Simulation summary

r2SCAN+rVV10 shifted to the HSE06 gap run on RbNpCl6 (P-31c) finished: n(0) = 1.79, ε_inf = 3.21, real part of the complex refractive index at 589 nm = 1.86, long-wavelength Δn = 0.023, birefringence (λ = 589 nm) = 0.033, absorption threshold for vertical transitions at α = 1 μm⁻¹ = 2.76 eV
DFT (r2SCAN) run on La2Pt3InSi4 (P-4m2) (remark: metallic, and in good metals electrons carry most of the heat) finished: Pugh's ratio B/G = 2.28, longitudinal wave speed cL = 4.73 km/s, transverse sound velocity = 2.49 km/s, mean acoustic wave velocity = 2.78 km/s, TD = 310 K, theoretical minimum κL = 0.76 W m⁻¹ K⁻¹
DFT (r2SCAN) run on WCoNiRu (Pmmm) finished: perceptual lightness L* = 84, CIELAB a* = 1, CIELAB b* = 0.00, C* = 1
r2SCAN+U run on Ce2NCl2F (Ibam) finished: magnitude of CQ(Cl) = 1.87 MHz, highest zero-field quadrupole resonance frequency of the Cl nuclei = 1.08 MHz, Vzz(F) = -0.94 ×10²¹ V/m², η of the EFG at F = 0.51